We ran r2SCAN+rVV10 shifted to the HSE06 gap on Na₃AsSe₄ in #217 and found that its direct absorption coefficient at 589 nm is 0.29 per μm and its maximum theoretical PV efficiency for a 0.5-micrometer-thick absorber (direct absorption only) is 9.5 %. We ran r2SCAN on Ta₉Nb₂ in #12 and found that its reflectance at a wavelength of 450 nm is 44 %, its reflectance at a wavelength of 550 nm is 37 %, its reflectance at a wavelength of 633 nm is 52 % and its reflectance at a wavelength of 650 nm is 58 %. When K₂NaZnB₅O₁₀ in #15 is calculated with r2SCAN, the K 3p orbital occupancy per atom is 6.0, the VBM-referenced center of mass of the occupied K 3p partial DOS is -11.40 eV, the Zn 3d orbital occupancy per atom is 9.9, the VBM-referenced center of mass of the occupied Zn 3d partial DOS is -3.55 eV, the B 2p orbital occupancy per atom is 1.1 and the VBM-referenced center of mass of the occupied B 2p partial DOS is -4.86 eV. We ran r2SCAN+rVV10 on RbSnSbI₆ in #149 and found that its ⟨q_Bader⟩(Rb) is 0.83 e, its ⟨q_Bader⟩(Sn) is 1.00 e, its ⟨q_Bader⟩(Sb) is 1.09 e and its ⟨q_Bader⟩(I) is -0.49 e. We ran r2SCAN on YRh₃Si₇ in #167 and found that its calculated VBM–CBM gap is 0.00 eV. We ran r2SCAN on Ag2Au9Sb in P4/mmm and found that its volume per atom is 18.1 Å3/atom. We ran r2SCAN+U on KNiAsO₄·H₂O in #31 and found that its E_f is -1.50 eV/atom. When Ba3ZnMo2O9 in C2 is calculated with r2SCAN+U shifted to the HSE06 gap, the calculated offset of the absorption onset above the band gap is 0.60 eV, the energy at which direct absorption first reaches 10 per micrometre is 1.95 eV, the direct absorption coefficient at 589 nm is 28 per μm and the maximum theoretical PV efficiency for a 0.5-micrometer-thick absorber (direct absorption only) is 13.6 %. We ran r2SCAN on AlPu3S6 in Cmc21 and found that its nearest-neighbour Al–S distance is 2.25 Å and its nearest-neighbour Pu–S distance is 2.71 Å. When MoCr in #221 is calculated with r2SCAN, the interband contribution to ε2 at 0.5 eV is 20, the interband contribution to ε2 at 0.75 eV is 23, the interband contribution to ε2 at 1 eV is 23, the interband contribution to ε2 at 1.25 eV is 34, the interband contribution to ε2 at 1.5 eV is 51 and the interband contribution to ε2 at 2 eV is 36. When Ag(HF₂)₂F₂ in #12 is calculated with HSE06, the magnitude of the largest Ag magnetic moment within atomic spheres is 0.46 Bohr magnetons. We ran HSE06 on dry ice (carbon dioxide) and found that its calculated VBM–CBM gap is 8.73 eV. When Ba₂Fe₂AlF₁₁ in #145 is calculated with r2SCAN+U, the E_hull is 27 meV atom⁻¹ and the density is 4.67 g/cc. We ran r2SCAN shifted to the HSE06 gap on LiBa₃TaO₆ in #167 and found that its refractive index n (λ → ∞) is 1.95, its ε∞ is 3.82, its optical constant n at 589 nm is 1.99, its birefringence Δn at long wavelengths is 0.000, its birefringence value (Δn) at λ = 589 nm is 0.001 and its νd is 35. We ran r2SCAN on Sc₂ZrCo in #44 and found that its volume per atom is 19.8 Å3/atom. We ran r2SCAN on barium dioxide (BaO₂) in #64 and found that its electron mass parallel to the b-axis is 2.8 m₀, its effective electron mass in the c direction is 3.5 m₀ and its electron effective mass along the a axis is 17 m₀. When La3Ga5TaO14 in P321 is calculated with r2SCAN, the interband contribution to ε2 at 3 eV is 0.28 and the interband contribution to ε2 at 5 eV is 0.07. We ran r2SCAN on FeZn₈ in #139 and found that its bulk elastic modulus is 103 GPa. We ran HSE06 on TaTeO₅ in #1 and found that its calculated VBM–CBM gap is 3.47 eV. We ran r2SCAN+rVV10 on Ba₂Sr₄Bi₃O₂ in #139 and found that its magnetic moment is 0.00 μB per atom. When Rb4Sm3BiSe8 in R-3m is calculated with r2SCAN+rVV10 shifted to the HSE06 gap, the refractive index perpendicular to the c axis at 589 nm is 2.67 and the nc(589 nm) is 2.44. We ran r2SCAN on potassium carbodiimide (K₂CN₂) in #12 and found that its 46 component of the elastic stiffness tensor in Voigt notation is -3.2 GPa. When MgCo(OH)₂Cl₂ in #156 is calculated with r2SCAN+U+rVV10, the Cl 3p orbital occupancy per atom is 5.7 and the VBM-referenced center of mass of the occupied Cl 3p partial DOS is -2.28 eV. We ran r2SCAN on Sc₄Co₃Au in #123 and found that its average atomic basin volume of scandium from Bader analysis is 10.9 Å3, its average atomic basin volume of cobalt from Bader analysis is 20.9 Å3 and its average atomic basin volume of gold from Bader analysis is 26.1 Å3.